Calculated properties

Sc2AgAl2 (P4/mbm), substitutional Pt on the Ag site (Pt_Ag), 1 out of 6 / r2SCAN+SOC / density of states within about 0.4 eV of the Fermi level 0.655 states/eV per atom
Pd2CuSn (P4/mmm) / optB88-vdW (remark: doubtful: the average over energy may be far from the value at the Fermi level itself, and can even change the other way) / density of states within about 0.4 eV of the Fermi level 0.410 states/eV per atom
γ-brass Ag9In4, neutral interstitial Ag (Ag_i), supercell of 52 atoms / r2SCAN+D4 (remark: doubtful) / density of states within about 0.4 eV of the Fermi level 0.242 states/eV per atom
Ti8Nb2C7N (P1), closely spaced impurity pair / HSE06 / density of states within about 0.4 eV of the Fermi level 0.281 states/eV per atom
Y3Ni6Al2 (Im-3m), substitutional Zn on the Al site (Zn_Al), 1 out of 8 / GAM / density of states within about 0.4 eV of the Fermi level 0.668 states/eV per atom
Mg5Pt20Zn13Sn2 (C2/m), pair arrangement: intermediate / r2SCAN+D3(BJ)-ATM / density of states within about 0.4 eV of the Fermi level 0.211 states/eV per atom
NbRhCu4 (F-43m), substitutional Mo on the Nb site (Mo_Nb), 1 out of 4 / r2SCAN / density of states within about 0.4 eV of the Fermi level 0.455 states/eV per atom
Sc6NiGa2 (P-62m) / PBEsol / density of states within about 0.4 eV of the Fermi level 1.297 states/eV per atom / spin polarisation near the Fermi level 5.15 % / largest spin moment on one atom 0.177 μB